rev-vdW-DF2 predicts that Ir3Rh3Pt2Al8 [C2/m] (remark: doubtful: it includes the strain energy of another functional's geometry) has an E$_f$ of -0.94 eV/atom.
HSE predicts that hexagonal PdSiZr [P$\bar{6}$2m] (remark: doubtful: it includes the strain energy of another functional's geometry) has an E$_f$ of -1.10 eV/atom.
PET-OMat-S (machine-learned potential) gives tetragonal Nb$_5$Te$_2$ [I4/mmm] (remark: doubtful: it includes the strain energy of another functional's geometry) an E$_f$ of -0.23 eV/atom.
r²SCAN predicts that HfMoPtS6 [P3m1] (remark: doubtful: it includes the strain energy of another functional's geometry) has an E$_f$ of -0.94 eV/atom.